First-principles data

Q: What does r2SCAN give for NiCo4 (I4/m)?
A: The mean atomic volume is 10.7 Å3/atom.

Q: What does r2SCAN give for RuFeScP2 (I-4m2)?
A: The mean atomic volume is 13.7 Å3/atom.